## a Si dangling bond (backed by three C) with added NH2 near the interface of SiO2 on the polar faces of 4H-SiC (model 3), 0.7 Å into the 4H-SiC from interface 1, the Si face, (0001), of 4H-SiC against SiO2
DFT (r2SCAN) results
remark: one site in one model; shallow levels aren't counted; a lower structure may be missing; its depth differs with its charge
stable net charge throughout the forbidden gap of the 4H polytype of SiC: 0.00 e

## a Si dangling bond (backed by three C) with added Cl near the interface of Al2O3 on 4H-SiC(0001), 0.9 Å into the 4H-SiC from interface 1, the Si face, (0001), of 4H-SiC against Al2O3
DFT (r2SCAN) results
remark: one site in one model; shallow levels aren't counted; a lower structure may be missing
stable net charge throughout the forbidden gap of the 4H polytype of SiC: 0.00 e